## SrIrIn2 (Cmcm), (001) surface, 16.1 Å film
GGA-PBEsol results
density of states within about 0.2 eV of the Fermi level: 0.529 states/eV per atom

## Y5Ge3 (P63/mcm), chromium-for-germanium substitution (Cr_Ge), site fraction 1/12
GGA-PBEsol results
remark: doubtful
net spin moment of the cell: 2.709 μB

## Ta5W4Al (P4/mmm), (101) surface, 9.6 Å film
r²SCAN results
work function: 3.95 eV

## CuSO3 (C2/m), nitrogen-for-oxygen substitution (N_O) (2-fold site), site fraction 1/18
r²SCAN+D4 results
remark: doubtful: it includes the strain energy of another functional's geometry
substitution energy: 3.87 eV